Simulation summary

[DFT-PBE] Mo2Au (P-3m1, trigonal): electronic density of states near the Fermi level (within about 0.4 eV) = 1.091 states/eV per atom, ħω_p (directional average) = 4.522 eV, basal-plane Drude plasma energy ħω_p = 3.853 eV, intraband plasma frequency ωp (E ∥ c) = 5.626 eV, ρ0λ averaged over transport directions = 8.714 10⁻¹⁶ Ω m², in-plane ρ0 × λ (⊥ c) = 11.38 10⁻¹⁶ Ω m²
[DFT-PBE] ordered InAl0.5Ga0.5S3 (R3, rhombohedral): speed of sound (longitudinal, polycrystalline) = 5.268 km/s, vt (polycrystal) = 2.586 km/s, Debye temperature ΘD from the average sound velocity = 316.1 K
[DFT-PBEsol] PtAgCuZn (Pmm2, orthorhombic): electronic density of states near the Fermi level (within about 0.2 eV) = 0.297 states/eV per atom, mean magnitude of the group velocity on the Fermi surface = 8.515 10⁵ m/s, GH = 37.32 GPa, Hill-averaged Young's modulus = 104.0 GPa, polycrystalline Poisson's ratio ν (Hill average) = 0.393, speed of sound (longitudinal, polycrystalline) = 4.093 km/s
[DFT-PBEsol] MgTbPb (F-43m, cubic): magnetic moment per atom = 1.9 μ_B/atom